According to ωB97M-V/SMD//B3LYP-D4 with no outer waters, [TiF(H2O)5]³⁺ in aqueous solution (octahedral, spin multiplicity 1) has a Wiberg bond order from Ti to F of 1.02, a lowest Wiberg bond order from Ti to water of 0.45 and a highest Wiberg bond order from Ti to water of 0.56.